Rh(CH2CHCH2)3/Rh(111) adsorption system by rev-vdW-DF2 → minimum adsorbate–surface C–Rh distance 2.17 angstrom, longest Rh–C bond in the adsorbed species 2.45 angstrom, longest carbon-carbon bond length in the adsorbate 1.46 angstrom